Compound & Case & Theory & Remark & Reaction energy ΔE$_r$ per molecule inserted into the monolayer (from 3.72 to 4.34 molecules/nm², negative if downhill) [eV] & Reaction energy ΔE$_r$ per molecule inserted into the monolayer (from 4.34 to 5.21 molecules/nm², negative if downhill) [eV] \\
\hline
bare Nb(110) & ordered monolayer of the amine C8H19N (R-NH2 → RNH2*, R = octyl) & rev-vdW-DF2 & not checked against measurements; a small difference, which magnifies errors & -1.2 & -1.0 \\